Computed values

When a mercury-for-copper substitution in YCuO3 (Pbcm, no. 57) (substituted fraction x = 1/8) is calculated with PBEsol, the total spin magnetic moment of the cell is 1 Bohr magnetons and the highest spin magnetic moment among all atomic sites is 0.209 Bohr magnetons.

When W4ReMo3Sn4 (Amm2, no. 38) is calculated with PBEsol, the ΔHf is 0.0 eV atom⁻¹.

We ran PBEsol on Hf3CrCo8 (R3m, no. 160) and found that its density of states within about 0.4 eV of the Fermi energy is 1.393 states/eV per atom, its spin polarization near the Fermi level is -14.62 % and its highest spin magnetic moment among all atomic sites is 2.674 Bohr magnetons.

We ran r²SCAN on a 2D sheet of Mg2MnCl6 and found that its electron affinity is 3.8 eV.

When PtNiCuRu (Imm2, no. 44) is calculated with WC (remark: doubtful), the density of states within about 0.4 eV of the Fermi energy is 1.353 states/eV per atom.

When a neutral arsenic vacancy defect (8-fold site) in RbK3Cu2As2 (Pm, no. 6) (periodic cell with 32 atoms) is calculated with PBEsol (remark: doubtful), the total spin magnetic moment of the cell is 0.273 Bohr magnetons and the highest spin magnetic moment among all atomic sites is 0.017 Bohr magnetons.

We ran PBEsol on Ba2Ca4AlPb (P-1, no. 2) and found that its V/N is 38 Å³/atom.

When the (100) surface of TaIrO4 (C2/m) (11.9 Å film) is calculated with r2SCAN+D3(BJ)-ATM, the surface energy is 1.7 J m⁻².